compound, space group, case, method, remark, result
zirconium silicate (ZrSiO4), "I41/amd, tetragonal", "P–Y complex (P(Si)–Y(Zr)), charge +1, spin 1/2, about Cs symmetry, nucleus: O with 1 Si at 1.59 Å, 1 Zr at 2.14 Å and 1 Y at 2.35 Å, 2.52 Å from the atom with the most spin", DD-PBE0 on HSE06 geometries, -, isotropic ¹⁷O hyperfine coupling a -1.01 MHz; axial ¹⁷O hyperfine coupling b (A∥ = a + 2b) -4.88 MHz; quadrupole coupling eQVzz/h of ¹⁷O -2.97 MHz; net spin on the atom (in its Voronoi cell) 0.028 electrons
α-alumina, "R-3c, rhombohedral", "Ca–Ge complex (Ca(Al)–Ge(Al)), charge -1, spin 1/2, about C3 symmetry, nucleus: O with 4 Al at 1.82 to 2.00 Å, 4.23 Å from the atom with the most spin, mean of 3 alike", r2SCAN on HSE06 geometries, this charge is never the stable one; in a test radical the isotropic part was over 25% off the all-electron value, isotropic ¹⁷O hyperfine coupling a -6.83 MHz; axial ¹⁷O hyperfine coupling b (A∥ = a + 2b) -0.84 MHz